Computed values

compound & symmetry & system & method & remark & result \\
\hline
Ti$_5$In$_3$ & Cmmm, orthorhombic & neutral In interstitial, 32-atom cell, In-rich & MACE-MPA-0 (machine-learned potential) & - & formation energy E$_f$ 3.1 eV \\
NiGaF$_6$ & R$\bar{3}$, rhombohedral & Zn substitutional on Ga, 1 in 4 & r2SCAN & - & electronic DOS in a window of about ±0.4 eV centered on the Fermi energy 0.176 states/eV per atom; spin polarization near the Fermi level 48.12 %; total magnetic moment per cell 4.465 μB; largest on-site spin moment 2.137 μB \\
niobium monoxide & Pm$\bar{3}$m, cubic & Ba substitutional on Nb, 1 in 12 & PBEsol & - & ΔE$_{sub}$ 3.6 eV \\
RhCo$_2$Ni & P4mm, tetragonal & - & PBEsol & - & atomic volume 11 Å3/atom \\
Sr$_2$Sc$_2$Bi$_2$S & I4/mmm, tetragonal & neutral S vacancy, 35-atom cell, from the pure elements & r2SCAN & - & formation energy E$_f$ 4.0 eV \\
Sb$_4$Te$_4$Se$_3$S & P1, triclinic & - & PBEsol & - & theoretical density 6.069 g/cm^3; average nearest-neighbor distance 2.647 angstrom; lattice constant a 7.281 angstrom; lattice parameter b 7.588 angstrom; c-axis lattice parameter 7.820 angstrom; mean Se–neighbor distance (3 nearest neighbors) 2.794 angstrom \\
Zr$_2$AuAg & I4/mmm, tetragonal & Cd substitutional on Au, 1 in 8 & SG4 & - & ΔE$_{sub}$ 0.8 eV \\
AgInGeS4 & I-4 & Cl substituting for S, 1 in 20 & LDA & doubtful: it includes the strain energy of another functional's geometry & ΔE$_{sub}$ 0.5 eV \\